Computed values

adlayer of hfac on Ir(111), 1.61 nm² cell, hfac: hexafluoroacetylacetonate
functional: r2SCAN+rVV10//rev-vdW-DF2
remark: not checked against measurements
mean formation energy per adsorbate (0.6 per nm², against H2O(g), CH4(g), HF(g) and H2(g)): 8.78 eV
mean formation energy per adsorbate (1.9 per nm², against H2O(g), CH4(g), HF(g) and H2(g)): 8.78 eV
mean formation energy per adsorbate (2.5 per nm², against H2O(g), CH4(g), HF(g) and H2(g)): 8.86 eV
mean formation energy per adsorbate (3.1 per nm², against H2O(g), CH4(g), HF(g) and H2(g)): 9.13 eV

the reaction Ru(EtCp)(dmpd)* → Ru(dmpd)* + (EtCp)* on Ru(0001) precovered with 0.6 (EtCp) per nm², 1.59 nm² cell, dmpd: 2,4-dimethylpentadienyl
functional: rev-vdW-DF2
remark: this method missed its lab check on clean surfaces' barriers; DFT didn't follow the whole path; the saddle is mainly another motion than the bond's breaking
activation barrier from the adsorbed reactant: 1.10 eV